Calculated properties

Bi2Ge3O9 [P6_3/m, No. 176], Mg substituting for Bi (MgBi) | the study of a defect (r²SCAN, against HSE06's band edges, with one trapped carrier's self-interaction removed) | defect's formation energy in mid-gap, under the growth that favours it 1.36 eV | defect's formation energy in mid-gap on its cheapest site, under the growth that favours it 1.36 eV
wurtzite-stannite Cu2HgGeS4 [Pmn21], interstitial Cl | the study of a defect (r²SCAN, against HSE06's band edges) | defect's formation energy in mid-gap, under the growth that favours it 3.07 eV | interstitial's formation energy in mid-gap, from its element 1.65 eV
NaLi2LaBi2 [P-3m1, No. 164], Ag in an interstitial position (Ag(i)) | the study of a defect (r²SCAN+rVV10, against HSE06's band edges) | defect's formation energy in mid-gap, under the growth that favours it 1.11 eV | interstitial's formation energy in mid-gap, from its element 1.11 eV
ordered Hf0.25Ti0.75O2 [P2/c, No. 13], Cr substituting for Ti (CrTi) | the study of a defect (r²SCAN, against HSE06's band edges) | defect's formation energy in mid-gap, under the growth that favours it 0.34 eV | defect's formation energy in mid-gap on its cheapest site, under the growth that favours it 0.25 eV